MACE-MPA-0 (machine-learned potential) run on alpha-nickel molybdate, +1.6% (001) biaxial strain finished: volume = 13.0 Å³ per atom
mTASK run on SrMg5P4 (P-3m1), strained +2.25% in shear between [11-20] and [0001] finished: theoretical smallest direct gap = 3.350 eV
r²SCAN run on NbSnPtSe6 (R3), keeping the NbSnPtS6 lattice finished: density of states within about 0.2 eV of the Fermi level = 0.467 states/eV per atom
B1WC run on Cs2Ca2PAs (P4mm) finished: volume = 34.7 Å³ per atom
HSE06+D3 run on argon (R-3m), 2 GPa finished: theoretical band gap = 10.60 eV [measured: Ar (solid) at ambient pressure: band gap = 14.2 eV (between occupied and unoccupied single-particle bands)]
GGA-PBEsol run on Zn2HgS2Te (I-4m2), at 1.5 GPa finished: hole mass (harmonic mean over directions) = 0.150 m_e
MACE-MPA-0 (machine-learned potential) run on Rb2K2Mg2SnSi (Amm2) (remark: without LO-TO splitting) finished: highest zone-center phonon frequency = 323 cm⁻¹
optB88-vdW run on Sc2SeTe2 (R-3m) finished: volume = 28.1 Å³ per atom
N12 run on Pb3Be2S5 (C2/m) (remark: doubtful: it includes the strain energy of another functional's geometry) finished: formation energy = -0.34 eV per atom
MGGAC run on Sr2Se3 (P-1) finished: mean electron effective mass = 0.37 electron masses
BEEF-vdW run on Cr3WTi2C6 (C2/m), -4.5% strain along [010], no Poisson relaxation finished: density of states within about 0.4 eV of the Fermi level = 0.572 states/eV per atom, spin polarisation near the Fermi level = 32.32 %, largest spin moment on one atom = 1.457 μB
HSE06+D3(BJ) run on C10H8ClP3 (P-1) finished: theoretical smallest direct gap = 2.574 eV, hole mass (harmonic mean over directions) = 1.838 m_e, shear modulus (Hill average) = 2.34 GPa, Young's modulus (Hill average) = 6.45 GPa, Poisson's ratio (Hill average) = 0.378
r²SCAN+D3(BJ) run on C2H6Cd (P2_1/c) finished: longest distance from H to its first shell of neighbours = 1.092 Å
rev-vdW-DF2 run on Ga7AlTe2Se6 (P3m1), [1-100] axis strained uniaxially by +1% finished: mean electron effective mass = 0.09 electron masses
HSE run on Sr2MoO5 (C2) finished: formation energy = -2.62 eV per atom
MS1 run on V2PdLi (P4/mmm) finished: theoretical band gap = 0.00 eV